First-principles data

Q: What does GW (G0W0 from r2SCAN) give for Na2SeS (space group P63mc) (+0.8% biaxial strain in the (10-10) plane)?
A: The calculated min. direct gap is 2.727 eV.

Task: estimate the rVV10 result for MoNb2WSe8 (space group Pmm2).
Answer: B0 48 GPa